Calculated properties

[ωB97M-V//ωB97X-D3(BJ)] gas-phase dissociative ionization e⁻ + RuCp(CO)2 → Ru(CO)2⁺ + Cp + 2 e⁻ (remark: not checked against measurements): reaction threshold energy from thermochemistry at 0 K = 11.37 eV
[ωB97M-V//ωB97X-D3(BJ)] electron-impact dissociative attachment of MoCl4Br gas forming MoCl3Br and Cl⁻ (remark: not checked against measurements): reaction threshold energy from thermochemistry at 0 K = -1.90 eV